DFT results

two-atom system of uncharged H and Pt in free space, lowest electronic state found, positive when Pt carries the partial positive charge; scalar-relativistic r2SCAN; dipole moment at a separation of 0.07 Å: 0.03 D; dipole moment at a separation of 0.1 Å: 0.03 D; dipole moment at a separation of 0.125 Å: 0.03 D; dipole moment at a separation of 0.15 Å: 0.04 D; dipole moment at a separation of 0.2 Å: 0.07 D; dipole moment at a separation of 0.25 Å: 0.11 D
CHCHCHCHCCHC* → CCHCHCHCCHC* + H* on Rh(111); optB88-vdW//rev-vdW-DF2 (remark: not checked against measurements); energy of reaction with all species adsorbed separately: -0.10 eV
α-quartz SiO2 (P3221), C on O's site, charge 0, spin 1, about C1 symmetry, nucleus: O with 2 Si at 1.61 to 1.62 Å, 2.78 Å from the atom with the most spin; r2SCAN on HSE06 geometries; CQ(¹⁷O): -4.90 MHz; spin density integrated over the atom's Voronoi cell: 0.040 electrons
gaseous MnCpF, name: (cyclopentadienyl)fluoromanganese; binary-encounter-Bethe (BEB) theory on Hartree-Fock orbitals with an ωB97M-V threshold (remark: not checked against measurements; its ionization threshold is unsure; Hartree-Fock's electronic state may differ from DFT's); total electron ionization cross section at 10 eV: 0.373 Å²; total electron ionization cross section at 12 eV: 1.05 Å²; total electron ionization cross section at 15 eV: 2.00 Å²; total electron ionization cross section at 20 eV: 4.61 Å²; total electron ionization cross section at 30 eV: 8.91 Å²; total electron ionization cross section at 50 eV: 12.8 Å²